First-principles data

When an O atom (bonded to 4 Zn; 3.01 Å from the defect) at an O vacancy with one H 3.9 Å away (charge -1; as H on metal; the missing O was bonded to 4 Zn; the metals nearest to the vacant site are Zn at 1.6 Å, Zn at 1.8 Å, Zn at 1.9 Å, Zn at 2.1 Å and Zn at 2.9 Å) in amorphous oxide of Ga and Zn in the atomic ratio 1:2 is calculated with LAK on r2SCAN geometries (remark: such values missed their lab check; a learned potential made the glass; it may ionize in a larger cell; metals trap two of the electrons, and in HSE06 such forms are almost never as stable as charge +1), the quadrupole coupling C_Q of ¹⁷O is -2.44 MHz.

We ran GGA-PBEsol on As_i in GaP (in the most stable geometry along its diffusion pathway) (remark: a rival form or path lies close; not checked against measurements) and found that its lowest principal value of the elastic dipole (positive if it expands the crystal) (charge +1, Fermi level at the valence band top) is 9.1 eV, its middle principal value of the elastic dipole (positive if it expands the crystal) (charge +1, Fermi level at the valence band top) is 11.8 eV and its highest principal value of the elastic dipole (positive if it expands the crystal) (charge +1, Fermi level at the valence band top) is 21.9 eV.

When the dissociation of adsorbed HCOOH into adsorbed CHOH and O on Br-precovered Mo(321) (6.3 Br atoms per nm²) (1.11 nm² of surface per periodic cell) is calculated with RPBE//rev-vdW-DF2 (remark: the reactant is unbound in this method, so this means little), the activation barrier from the adsorbed reactant is 0.38 eV.

When an O atom (bonded to 2 In and 2 Zn; 3.82 Å from the defect) at an O vacancy (charge +2; the missing O was bonded to 1 In and 3 Zn; nearest metals Zn at 2.3 Å, In at 2.3 Å, Zn at 2.6 Å, Zn at 2.7 Å and Zn at 2.7 Å) in amorphous In-Zn oxide (In:Zn = 1:3) is calculated with r²SCAN (remark: not checked against measurements; a learned potential made the glass; without the cell's charged background, about 0.2 eV higher per unit of positive charge; with the core hole its sign may differ), the initial-state O 1s binding-energy shift (relative to its element's mean in the defect-free film) is -0.13 eV and the initial-state O 1s binding-energy shift (relative to the same atom without the defect) is 0.09 eV.

We ran r2SCAN+rVV10 on rescaled rev-vdW-DF2 geometries on Nb substituting for one Ti atom 1.0 Å beneath the Si-terminated (021) surface of C49-TiSi2 (lattice parameters a < c < b) (remark: the same calculation in rev-vdW-DF2 missed its lab check on pure metals; the real surface would probably be partly covered by its own adatoms) and found that its substitution energy (Nb taken from solid Nb, Ti returned to solid Ti) is 0.21 eV and its segregation energy (from the like site 4.5 Å deep, negative if this site is favored) is -0.05 eV.

We ran r2SCAN+rVV10 on the reaction Si-C + HCl → Si-Cl + H-C of one molecule with one Si-C bond in H-free amorphous silicon oxycarbide with 9 at.% C (Si42C10O64 model) (at one 1.88 Å bond picked for a low product, with the attacked Si bonded to 3 O and 1 C, and the leaving C to 4 Si at angles of 108°, 110° and 128° to the bond, with the molecule beside it, before it reacts) (remark: the glass is a bond-switching model) and found that its distance from the attacked Si to the leaving C is 1.88 Å, its distance from the attacked Si to the molecule's Cl is 4.64 Å, its distance from the molecule's Cl to the transferred H is 1.29 Å and its distance from the leaving C to the transferred H is 4.62 Å.

When V_O near the SiO2/GaN interface on the polar faces of GaN (6.1 Å into the amorphous SiO2 from interface 1, the Ga face, (0001), of GaN against SiO2, total charge 0, reaction: Si-Si + a free H atom → Si• + H-Si, or a bridge of H) is calculated with HISS (remark: one path at one site in one model; not checked against measurements), the energy of the transition state relative to the neutral site alone and a free H atom is 0.07 eV and the energy of the final state relative to the neutral site alone and a free H atom is -2.18 eV.

We ran r2SCAN with half a core hole on an O atom (neighbours In at 2.17 Å (which has 5 O), In at 2.19 Å (5 O), In at 2.26 Å (4 O), In at 2.32 Å (5 O); 2.41 Å from the defect) at an O vacancy (charge 0; the missing O was bonded to 3 In; nearest metals In at 1.6 Å, In at 1.8 Å, In at 2.3 Å, Ga at 3.6 Å and In at 3.8 Å) in amorphous oxide of In and Ga in the atomic ratio 3:1 (1 eV line broadening, absolute energy scale set by the measured peak of ZnO) (remark: such values missed their lab check; a learned potential made the glass) and found that its onset of the O K-edge absorption (where the cross-section reaches 0.25 Mb) is 530.94 eV, its centroid of the O K-edge absorption (over 528 to 548 eV) is 537.79 eV, its peak energy of the O K-edge absorption (1st of 5 peaks) is 532.9 eV, its peak energy of the O K-edge absorption (2nd of 5 peaks) is 535.1 eV, its peak energy of the O K-edge absorption (3rd of 5 peaks) is 538.6 eV and its peak energy of the O K-edge absorption (4th of 5 peaks) is 543.2 eV.

When O_i-Zn_Si in Si (M_tot = 1 μ_B at q = -1, M_tot = 0 μ_B at q = -2) is calculated with r²SCAN (remark: the pair isn't bound at some charges; such values missed their lab check), the relaxation energy (charge -1, from the geometry of charge -2) is 0.27 eV and the relaxation energy (charge -2, from the geometry of charge -1) is 0.25 eV.

When Ar at the Mo(110)/TiN(001) coincidence interface (solute coverage 1 atom per 0.84 nm², 12:10 coincidence cell, 26.2° rotation, TiN strained -1.9% and -4.1%) is calculated with GGA-PBEsol (remark: not checked against measurements; an idealized interface, with no sites tried inside the TiN), the segregation energy from a substitutional site in bulk Mo (negative if bound) (most stable site) is -3.02 eV.

When the reaction Ru(cymene)(chd)* → Ru(chd)* + cymene* on Ru(10-15) precovered with 5.9 NH per nm² (1.69 nm² cell, chd: 1,3-cyclohexadiene, cymene: p-cymene) is calculated with rev-vdW-DF2 (remark: this method missed its lab check on clean surfaces' barriers; the barrier may be far too high, as the path may not begin at the reactant's lowest pose; the layer rearranges into a higher form than its reference, and a lower one may exist; the search may have missed a lower arrangement of the layer; the clean surface was searched harder than the layer), the energy of the transition state less that on the clean surface, both relative to the gas is 3.81 eV.

We ran r2SCAN ΔSCF on HSE06 geometries on a Si atom (bonded to 1 H at 1.48 Å, 2 Si at 2.32 to 2.33 Å and 1 Ge at 2.38 Å; bonded to the added H; 1.6 Å into the Si0.75Ge0.25 from the Si0.75Ge0.25/SiO2 interface at the channel's upper face) at a Si vacancy with added 3 H (charge 0; spin moment 1 μB; 2.9 Å into the Si0.75Ge0.25 from the Si0.75Ge0.25/SiO2 interface at the channel's upper face) in a stack of HfO2/SiO2 on strained Si0.75Ge0.25(001) with the in-plane lattice constant of Si (remark: atoms' shifts narrowly missed their lab check; one small model of the interface; the alloy is an ordered stand-in; the mean of any spin-split line; the frozen core made Si's shifts 12% too large in test molecules) and found that its core-level Si 2p binding-energy shift (relative to the mean line inside the Si0.75Ge0.25 without the defect) is -0.09 eV.

We ran HSE on substitutional Cl at the O site in amorphous InGaZnO4 quenched at 270 K/ps (mean over sites, Fermi level at the conduction band minimum, against ½Cl2 and ½O2) (remark: a learned potential made the glass; not checked against measurements) and found that its formation energy (charge +1) is 1.83 eV.

We ran ωB97M-V/C-PCM//B3LYP-D4 on oxidation of the Si-H bond of SiH2(GeH3)-H (SiGe cluster model) by H2O2(aq) with HCl(aq) (3 additional explicit water molecules, 1 M preassociated etchant, single-step oxidation) (remark: this method missed its lab check; probably too high, as this functional overestimates saddles with a long O-O bond) and found that its Gibbs energy of the transition state relative to the separated reactants (Si-O forms, H-O forms, Si-H breaks, O-O breaks and H transfer, 25 °C) is 144.1 kJ/mol.

When an O atom (bonded to 3 Ga at 1.80 to 1.92 Å) in amorphous Ga-Zn oxide (Ga:Zn = 5:1) (defect-free, quenched sample 3) is calculated with HSE06 on r2SCAN geometries (remark: such values missed their lab check; a learned potential made the glass), the quadrupole coupling C_Q of ¹⁷O is 5.59 MHz.

When the reaction NiCp(NO)* → Ni(cyclo[CCHCHCHCH])(NO)* + H* on Si-terminated NiSi2(111) precovered with 15.6 Ni per nm² (1.15 nm² of surface per periodic cell) is calculated with harmonic transition-state theory on optB88-vdW//rev-vdW-DF2 (remark: the same calculation in rev-vdW-DF2 missed its lab check on clean surfaces' barriers; may be too fast, as any rise to the separated fragments isn't counted), the log10 of the forward rate constant in s⁻¹ (200 °C) is 6.5, the log10 of the forward rate constant in s⁻¹ (300 °C) is 7.7, the log10 of the forward rate constant in s⁻¹ (400 °C) is 8.5 and the log10 of the reaction probability per collision from the gas (300 °C) is 0.0.

We ran PBE0-D3(BJ)/SMD//B3LYP-D4 with 12 explicit outer waters on the deprotonation of [Co(H3SiO4)(H2O)5]²⁺ in water to give [Co(H3SiO4)(OH)(H2O)4]⁺ and H⁺ (ligand, in any protonation state: silicate) (remark: the same calculation in ωB97M-V/SMD missed its lab check; the method's mean absolute error on like measurements is 2.2 log units) and found that its pKa at 25 °C is 3.7.

We ran PBEsol ΔSCF on r2SCAN geometries on a Ti atom (bonded to 1 O at 1.84 Å and 5 N at 2.10 to 2.22 Å; bonded to the added O; in the electrode's outer plane) at interstitial O (1.8 Å into the amorphous SiO2 from the electrode's outer plane) in a stack of TiN(001)–amorphous SiO2–TiN(001) junction with O added at an areal density of 1.7 nm⁻² (remark: atoms' shifts narrowly missed their lab check; one small model of the interface) and found that its core-level Ti 2p3/2 binding energy (from the Fermi level, calibrated to one measured line) is 456.20 eV, its core-level Ti 2p binding-energy shift (relative to the mean line inside the electrode without the defect) is 0.66 eV, its initial-state part of the Ti 2p shift (relative to the mean line inside the electrode without the defect) is 0.54 eV and its final-state (screening) part of the Ti 2p shift (relative to the mean line inside the electrode without the defect) is 0.12 eV.

We ran r²SCAN on Sb on Ta's site in amorphous Ta39Al14N47 (mean over sites) (remark: not checked against measurements; a learned potential made the glass; some hops don't start from their lowest state; sites were chosen for an easy hop of the host's atom) and found that its barrier to hop into a neighbouring Ta vacancy is 1.15 eV.

We ran harmonic transition-state theory on rev-vdW-DF2 on the surface reaction CNH2* → NH2* + C* on HfSi(210) terminated by silicon (axes b < c < a) (remark: this method missed its lab check on barriers; the surface itself rearranges) and found that its log10 of the backward rate constant in s⁻¹ (300 °C, per site at unit coverages) is 1.4.

When the gas-phase dissociative ionization e⁻ + Ni(vtms)(CO)3 → Ni(vtms)(CO)2⁺ + CO + 2 e⁻ (vtms: vinyltrimethylsilane) is calculated with ωB97M-V//ωB97X-D3(BJ) (remark: not checked against measurements; far from the other functionals; the double hybrid and the other functionals disagree), the thermochemical threshold energy at 0 K is 7.63 eV.

We ran optB88-vdW//rev-vdW-DF2 on Ni(CH2CHCH2)2 on nickel-terminated δ-Ni2Si(100) (axes b < a < c) with a pre-existing CH3 coverage of 6.7 per nm² (1.05 nm² of surface per periodic cell) (remark: the same calculation in rev-vdW-DF2 missed its lab check on clean surfaces) and found that its adsorption energy (negative if bound) is -0.66 eV.

We ran HSE06 on r2SCAN geometries on an In atom (bonded to 6 O at 2.06 to 2.51 Å) in amorphous In-Ga-Zn oxide (In:Ga:Zn = 3:2:1) (defect-free, quenched sample 6) (remark: such values missed their lab check, which had only other elements; a learned potential made the glass) and found that its quadrupole coupling C_Q of ¹¹⁵In is -174 MHz.

We ran optB88-vdW//rev-vdW-DF2 on Ir(C2H4)2Cp adsorbed on Ir(211) precovered with 4.4 CO per nm² (1.82 nm² of surface per periodic cell) (remark: the same calculation in rev-vdW-DF2 missed its lab check on clean surfaces) and found that its formation energy (against Ir(C2H4)2Cp(g)) is -3.57 eV and its change in adsorption energy from the clean surface (positive if weaker) is 1.17 eV.